crystal & space group & system & functional & remark & result \\
\hline
In1 Na1 S2 & R-3m, No. 166 & with the lattice vectors of NaBiS2 & PBE & doubtful & lowest optical phonon at the zone centre (negative if imaginary) 111.9 cm⁻¹ \\
ordered Hg0.5Zn0.5S & R3m, No. 160 & biaxially strained by +3% in the (0001) plane, cell otherwise fixed & PBE & - & lowest optical phonon at the zone centre (negative if imaginary) 39.21 cm⁻¹ \\
ordered PbTi0.5Zr0.5O3 & Amm2, No. 38 & - & MACE-MPA-0 (machine-learned potential) & doubtful: it relaxed to a cell whose proportions differ from the given one's by over 8% & lowest optical phonon at the zone centre (negative if imaginary) 36.82 cm⁻¹ \\
ordered W0.5Mo0.5SSe & P-6m2, No. 187 & - & PBE+D3(BJ) & - & lowest optical phonon at the zone centre (negative if imaginary) 29.51 cm⁻¹ \\
Li2 O6 Te1 Zr1 & R3, No. 146 & ε_biax = -0.8% in the (0001) plane & PBE & - & lowest optical phonon at the zone centre (negative if imaginary) 164.0 cm⁻¹; mean electronic relative permittivity 4.355; long-wavelength refractive index (mean over directions) 2.087 \\
As2 Ni1 & C2/c, No. 15 & under uniaxial strain of +3% in the [001] direction, other dimensions fixed & PBEsol & - & lowest optical phonon at the zone centre (negative if imaginary) 46.79 cm⁻¹ \\
Al6 As1 N3 P2 & P31m, No. 157 & - & PET-OMat-S (machine-learned potential) & - & lowest optical phonon at the zone centre (negative if imaginary) 137.9 cm⁻¹ \\
Cl3 Y1 & - & sheet, ε_biax = +1.5% in plane & PBE & - & lowest optical phonon at the zone centre (negative if imaginary) 51.06 cm⁻¹ \\